Computed values

According to DFT-PBEsol, a substitutional C impurity at the N site (site 2 of 7) in Sc4Al3N7 (R3m, #160) (4.76% C) has a calculated gap between filled and empty levels of 0.000 eV.

According to DFT (r2SCAN), a substitutional Ag impurity at the Mn site (next to 4 Al and 4 Mn) in Mn2CoAl (F-43m, #216) (25% Ag) has a calculated gap between filled and empty levels of 0.000 eV.

According to DFT-PBEsol, a substitutional S impurity at the Br site in Rb2PtBr2I4 (I4/mmm, #139) (1 in 8) (remark: doubtful: the cell's symmetry or starting geometry may have kept it from a lower structure) has a calculated gap between filled and empty levels of 0.000 eV.

According to DFT (LDA), a substitutional Cd impurity at the Al site (next to 3 As and 1 P) in Al2BPAs2 (P3m1, #156) (1 in 8) has a calculated gap between filled and empty levels of 0.000 eV.

According to HSE03, Ge7C (Imm2, #44) has a calculated gap between filled and empty levels of 0.028 eV.

At the DFT-PBEsol level, Hg4Zn2Se3Te3 (Pm) shows a calculated gap between filled and empty levels of 0.000 eV.

At the DFT (LDA) level, Sb substituting for S (next to 3 Sn) in ZrSn3S4Se4 (C2/m) (1 in 8) shows a calculated gap between filled and empty levels of 0.000 eV.

According to DFT (r2SCAN), a neutral Si vacancy (site 2 of 5) in GeSi5 (P-6m2) (48-atom cell) has a calculated gap between filled and empty levels of 0.081 eV.

At the hybrid DFT (HSE06) level, a substitutional Nb impurity at the Sn site (site 2 of 2) in SnSiGe2 (Pmc21, #26) (1 in 8) shows a calculated gap between filled and empty levels of 0.102 eV, a net spin moment of the cell of 1 μB and a largest spin moment on one atom of 0.909 μB.

According to DFT (r2SCAN), a substitutional Ir impurity at the Co site in Ca2CoCuN2 (Pmmm, #47) (1 in 4) has a calculated gap between filled and empty levels of 0.000 eV.

At the hybrid DFT (HSE06) level, the neutral Pd vacancy in Tl2PdBr4 (P4/mmm, #123) (28-atom cell) shows a calculated gap between filled and empty levels of 0.000 eV.

At the SOGGA level, a substitutional Sn impurity at the P site (site 3 of 4) in In2NP (P3m1, #156) (25% Sn) shows a calculated gap between filled and empty levels of 0.000 eV.

According to hybrid DFT (HSE06), Co substituting for Au in Ba2AuInO4 (P4/mmm) (1 in 4) has a calculated gap between filled and empty levels of 2.239 eV, a net spin moment of the cell of 2 μB and a largest spin moment on one atom of 1.924 μB.

According to rVV10, hexagonal GST-147 (P-3m1, #164) has a calculated gap between filled and empty levels of 0.140 eV.

According to HSE12s, a neutral P vacancy (site 1 of 3) in In8P3As5 (R3m) (48-atom cell) (remark: doubtful: the moment doesn't fit the electron count, so bands are partly filled on this k-mesh) has a calculated gap between filled and empty levels of 0.000 eV, a net spin moment of the cell of 0.503 μB and a largest spin moment on one atom of 0.063 μB.

According to DSH, a substitutional vanadium impurity at the Mo site in YMoN3 (C2/c, #15) (1 in 8) has a calculated gap between filled and empty levels of 1.700 eV, a net spin moment of the cell of 1 μB and a largest spin moment on one atom of 0.603 μB.

According to DSH, a substitutional Si impurity at the O site (next to 4 Gd) in pyrochlore gadolinium stannate (1 in 28) has a calculated gap between filled and empty levels of 1.839 eV, a net spin moment of the cell of 58 μB and a largest spin moment on one atom of 7.008 μB.

At the HISS level, a neutral In vacancy (next to 4 S) in AgIn5S4Se4 (P-42m) (28-atom cell) shows a calculated gap between filled and empty levels of 0.000 eV.

At the B1WC level, a neutral As-on-Sb antisite (site 2 of 3) in In7GaAs5Sb3 (Pm) (32-atom cell) shows a calculated gap between filled and empty levels of 0.000 eV.

At the PBEsol+D3 level, Ga4As3Bi (Amm2, #38) shows a calculated gap between filled and empty levels of 0.000 eV.

At the DFT (LDA) level, Sn2Si5 (C2/m, #12) shows a calculated gap between filled and empty levels of 0.135 eV.

According to hybrid DFT (HSE06), a substitutional Nb impurity at the Zr site (6-fold site) in Zr3Ge2SiN8 (Imm2, #44) (1 in 6) has a calculated gap between filled and empty levels of 1.201 eV, a net spin moment of the cell of 1 μB and a largest spin moment on one atom of 0.277 μB.

According to DFT (r2SCAN), Ge2Si7C (Imm2, #44) has a calculated gap between filled and empty levels of 0.117 eV.

At the r²SCAN+rVV10 level, the neutral O vacancy in InSb2O4Br (P4/mmm, #123) (32-atom cell) shows a calculated gap between filled and empty levels of 0.742 eV.

At the DFT-PBEsol level, the neutral Te vacancy (next to 3 Cd and 3 Pb) in Pb4CdSTe4 (C2/m, #12) (30-atom cell) shows a calculated gap between filled and empty levels of 0.090 eV.

According to DFT-PBEsol, a substitutional Cr impurity at the Sn site in stannite Cu2HgSnTe4 (1 in 4) has a calculated gap between filled and empty levels of 0.000 eV.

At the DD-r²SCANH level, Ge substituting for Bi in K2Ca2SbBi (P4mm) (1 in 4) shows a calculated gap between filled and empty levels of 1.104 eV, a net spin moment of the cell of 1 μB and a largest spin moment on one atom of 0.404 μB.

According to hybrid DFT (HSE06), a substitutional N impurity at the O site (4-fold site) in BaSrSe2O8 (R-3, #148) (3.12% N) has a calculated gap between filled and empty levels of 2.929 eV, a net spin moment of the cell of 1 μB and a largest spin moment on one atom of 0.581 μB.

At the DFT (r2SCAN) level, a substitutional As impurity at the S site (site 1 of 2) in AuAgS4 (P2/c, #13) (1 in 16) shows a calculated gap between filled and empty levels of 0.000 eV.

At the hybrid DFT (HSE06) level, a substitutional Cd impurity at the Nb site (3-fold site) in hexagonal perovskite Ba5Nb4O15 (1 in 4) shows a calculated gap between filled and empty levels of 2.002 eV, a net spin moment of the cell of 3 μB and a largest spin moment on one atom of 0.851 μB.

According to DFT-PBEsol, Zn substituting for In in ScInS2 (R-3m) (1 in 7) has a calculated gap between filled and empty levels of 0.000 eV.

According to optB88-vdW, a substitutional C impurity at the As site in SC16 gallium arsenide (6.25% C) has a calculated gap between filled and empty levels of 0.000 eV.